DFT results

Within r²SCAN+rVV10, a top Y atom (originally bonded to 5 O) carrying 3 Cl and 1 py (the surface has 3 H on its O atoms; py = pyridine) on bare (111) facet of bixbyite-structured Y₂O₃ (cell area 1.94 nm²) (remark: a state may be metastable) is found to have a Bader atomic charge of Y of 2.19 e, a total Bader charge of the ligands of -2.40 e, a Δz(Y), outward positive of 0.79 angstrom and a shortest bond length between the Y atom and the surface of 2.15 angstrom.